DFT results

## gaseous CoH(PF3)4, partial pressure 10 Pa in 100 Pa of N2
unimolecular rate theory on r2SCAN-D4//PBE0-D3(BJ) results
remark: the same calculation in ωB97M-V missed its lab check on main-group rates
log10(k_max / s⁻¹) for total one-step unimolecular decomposition at 300 °C, with k_max an upper bound: 0.6